Calculated properties

| Compound | Space group | Method | Formation energy from the elements [eV per atom] | measured |
|---|---|---|---|---|
| SrIn2As2 | P63/mmc | r2SCAN+rVV10 | -0.80 | - |
| BaYAuSe3 | Cmcm, orthorhombic | r2SCAN+rVV10 | -1.75 | - |
| Ba2AlRuO6 | Fm-3m, cubic | r2SCAN meta-GGA | -2.53 | - |
| spinel magnesium cobaltite | - | r2SCAN+U | -1.78 | - |
| Cu2InGaS4 | I-42m, tetragonal | r2SCAN meta-GGA | -0.67 | - |
| CaV2O4 | C222_1, orthorhombic | r2SCAN+U | -2.80 | - |
| La3Ta2N5Se2 | I4/mmm | r2SCAN meta-GGA | -1.81 | - |
| CaCo2Si2 | I4/mmm, tetragonal | r2SCAN meta-GGA | -0.55 | - |
| NaNiIO6 | P312 | r2SCAN meta-GGA | -0.84 | - |
| huntite-type YGa3(BO3)4 | R32 | r2SCAN meta-GGA | -2.60 | - |
| LiBaB3S6 | Cc, monoclinic | r2SCAN meta-GGA | -1.07 | - |
| monoclinic thorium dicarbide | - | r2SCAN meta-GGA | -0.39 | formation enthalpy -117.2 kJ/mol, or -0.4049 eV/atom (monoclinic, 298 K) |
| monoclinic silver antimony sulfide | C2/c, monoclinic | r2SCAN meta-GGA | -0.26 | AgSbS2 (phase not stated): formation enthalpy -103 kJ/mol (298 K, EMF) |
| filled skutterudite CeFe4P12 | - | r2SCAN meta-GGA | -0.60 | - |
| Ba2AgF6 | Cmce, orthorhombic | r2SCAN meta-GGA | -3.22 | - |
| SrMg2Ga2N4 | Cm | r2SCAN meta-GGA | -0.83 | - |